{"formula": "triclinic Zn₆AgTi₇O₂₁", "sg": "P1, triclinic", "case": "two dopants in close proximity", "xc": "r2SCANh", "remark": "doubtful: it includes the strain energy of another functional's geometry", "pair association energy (negative favors association) [eV]": -0.540}
{"formula": "monoclinic Li₅PbNb₂O₈", "sg": "P2, monoclinic", "case": "middle dopant pair", "xc": "SevenNet-0 (machine-learned potential)", "remark": "doubtful: the cell, or its vacuum, may be too small for this result", "pair association energy (negative favors association) [eV]": 0.212}
{"formula": "orthorhombic Nb₈MoRh₇", "sg": "Cmmm, orthorhombic", "case": "well-separated dopants", "xc": "HISS", "remark": "doubtful: it includes the strain energy of another functional's geometry", "pair association energy (negative favors association) [eV]": -1.049}
{"formula": "triclinic Mg₂Cd₂Zn₄AsTe₇", "sg": "P1, triclinic", "case": "two dopants in close proximity", "xc": "GAM", "remark": "doubtful: it includes the strain energy of another functional's geometry", "pair association energy (negative favors association) [eV]": -0.016}
{"formula": "Ti2Ir13Rh", "sg": "Amm2", "case": "far pair", "xc": "HSE06 hybrid DFT", "remark": "doubtful: it includes the strain energy of another functional's geometry", "pair association energy (negative favors association) [eV]": 0.148}
{"formula": "orthorhombic Cr₁₆Si₂Al₉", "sg": "Fmm2, orthorhombic", "case": "well-separated dopants", "xc": "DFT-LDA", "remark": "doubtful: it includes the strain energy of another functional's geometry", "pair association energy (negative favors association) [eV]": 0.099}
{"formula": "monoclinic In₈P₂SnAs₅", "sg": "P2, monoclinic", "case": "middle dopant pair", "xc": "PET-OMat-S+D3(BJ) (machine-learned potential)", "pair association energy (negative favors association) [eV]": -0.113}
{"formula": "triclinic Ru₅PdGa₅Pb", "sg": "P1, triclinic", "case": "well-separated dopants", "xc": "HSEsol", "remark": "doubtful: it includes the strain energy of another functional's geometry", "pair association energy (negative favors association) [eV]": 0.029}
{"formula": "monoclinic Ga₅SnP₂As₂Sb₂", "sg": "Cm, monoclinic", "case": "middle dopant pair", "xc": "MACE-MPA-0 (machine-learned potential)", "pair association energy (negative favors association) [eV]": -0.051}
{"formula": "Bi6S11I", "sg": "Cm", "case": "far pair", "xc": "r2SCAN+D4", "remark": "doubtful: it includes the strain energy of another functional's geometry", "pair association energy (negative favors association) [eV]": -0.489}
{"formula": "triclinic Hf₁₃Re₂Te₁₀", "sg": "P1, triclinic", "case": "two dopants in close proximity", "xc": "r2SCAN+rVV10", "remark": "doubtful", "pair association energy (negative favors association) [eV]": 1.487}
{"formula": "tetragonal TiCo₇Al₈", "sg": "I4/mmm, tetragonal", "case": "two dopants in close proximity", "xc": "BEEF-vdW", "remark": "doubtful: it includes the strain energy of another functional's geometry", "pair association energy (negative favors association) [eV]": -0.295}